First-principles data

Cu2AlBS4 (No. 82) by r2SCAN → bulk modulus B 103 GPa
TbCr4Al8(111) (No. 139) by r2SCAN → surface formation energy 1.65 J/m2
CuAu-I-type Ga2SbAs by r2SCAN → heat of formation -0.31 eV atom⁻¹
CdIn2GeN4 (No. 121) by G0W0@r²SCAN (with r²SCAN's spin-orbit coupling added) → calculated G₀W₀+SOC gap difference Eg(direct) − Eg(fundamental) 0.00 eV
In2AsP (No. 115) by r2SCAN → rigidity modulus 31 GPa, modulus of elasticity in tension 81 GPa
HfMnSb2(01-11) (No. 164) by r2SCAN → vacuum work function 4.63 eV
Cs2TaCl6 (No. 225) by r2SCAN → bulk modulus B 12 GPa
BaCdPF (No. 129) by r2SCAN → heat of formation -2.05 eV atom⁻¹
MgNiGe (Pnma), (112) surface, no spin by r2SCAN → surface formation energy 1.18 J/m2
Ni3VTe4 (No. 215) by r2SCAN → cell volume per atom 23.3 Å^3/atom
LaAuSn2 (P4/nmm) by r2SCAN → rigidity modulus 28 GPa, modulus of elasticity in tension 72 GPa
cubic perovskite BaNbO3 (Pm-3m), (211) surface by r2SCAN → vacuum work function 2.55 eV
Os5AlSi4 (No. 123) by r2SCAN → net magnetization 0.00 Bohr magnetons per atom
CeCu2Si2 (No. 139) by r2SCAN → rigidity modulus 78 GPa, modulus of elasticity in tension 190 GPa
LiPdH3 (Pm-3m) by r2SCAN → cell volume per atom 8.4 Å^3/atom
Al4C2SeS(11-20) (No. 160) by r2SCAN → surface formation energy 1.06 J/m2
BaLa4Ag5 (No. 123) by revTPSS → mass per unit volume 7.33 g/cm³, DOS at the Fermi level 1.03 per eV per atom
GaAlTeS2 (No. 36) by a photovoltaic cell's simulation (drift-diffusion, with HSE06's gap and AMSET on r²SCAN's bands) → η_cell under lamp irradiation 7.05 %, J–V curve fill factor under lamp irradiation 80 %, short-circuit photocurrent normalised to incident optical power from the lamp 87 mA/W, Voc under lamp light 1.01 V
LiIr2Si(210) (No. 225) by r2SCAN → vacuum work function 3.94 eV
LiIO4·3H2O (No. 186) by the RPA on formation and cohesion (on r²SCAN's orbitals) → RPA atomization energy per atom 3.15 eV atom⁻¹, formation energy from exact exchange plus RPA correlation (EXX+RPA) -0.90 eV atom⁻¹
Sr3Fe2O5 (Immm) by r²SCAN+U → stabilisation energy of spiral magnetic order with respect to the lowest-energy collinear order 0.0 meV per magnetic atom, canting angle from collinear alignment of the spin spiral's closest spins that rotate relative to each other 0.00 degrees, turn angle per unit length of the magnetic spiral 0 ° per nm
Rb3Ga2As2 (Immm) by r2SCAN → bulk modulus B 24 GPa
DyAl (Pm-3m) by r2SCAN → heat of formation -0.45 eV atom⁻¹
NaInO (No. 12) by r2SCAN → cell volume per atom 17.2 Å^3/atom